r2SCAN run on a-InGaZnO4 model prepared by cooling at 270 K/ps, O atom (bonded to 2 Ga and 1 Zn; 3.69 Å from the defect) at interstitial H (charge +1; as a hydroxyl; nearest metals Ga at 2.6 Å, Zn at 2.7 Å, In at 2.7 Å, In at 3.0 Å and In at 3.0 Å) (remark: such values missed their lab check; a learned potential made the glass; includes a lasting rearrangement of the glass) finished: quadrupole coupling C_Q of ¹⁷O = 4.58 MHz, field-gradient asymmetry η = 0.39
HSE06 ΔSCF on r2SCAN+rVV10 geometries run on α-cristobalite SiO2(101) surface with 4.9 single silanol groups per nm², Zr atom (in C8H26N4Zr; bonded to 4 N, and to 2 O of the surface) of reacted Zr(NMe2)4 (turned into C8H26N4Zr (with H2 from the slab, on O)), coverage 0.61 per nm² (remark: its lab check passed, but had no case like this; its calibration, in a metal, may not carry over; other products may be lower; less sure for a transition metal in a compound) finished: core-level Zr 3d5/2 binding energy (from the vacuum level of the adsorbate-free surface, calibrated to one measured line) = 186.98 eV